Calculated properties

ordered W0.5Mo0.5S1.5Se0.5 in Pmn2_1 by rVV10 => mean atomic volume 19.3 Å³ per atom